Computed values

formula	symmetry	case	theory	remark	result
α-alumina	R-3c, no. 167	Si_{Al}-Zn_{Al} complex, charge +1, spin 1/2, about C1 symmetry, nucleus: Al with 6 O at 1.85 to 1.97 Å, 1.86 Å from the atom with the most spin	DD-PBE0 on HSE06 geometries	the isotropic part lacks core polarization	a_iso(²⁷Al) -11.8 MHz; b(²⁷Al) = (A_∥ − A_iso)/2 -0.42 MHz
hexagonal palladium silicide	P-62m, no. 189	bound B–vacancy pair, with the vacancy on the Pd site,, most stable Pd vacancy site, B with 2 Si and 4 Pd neighbors	PBEsol on rescaled r²SCAN geometries	not checked against measurements; a site further from the vacancy may bind it more	binding energy of interstitial boron to the vacancy excluding ZPE (positive for attraction) -0.06 eV; zero-point-corrected vacancy binding energy E_bind of interstitial B (ZPE from r2SCAN, positive when binding is favorable) -0.06 eV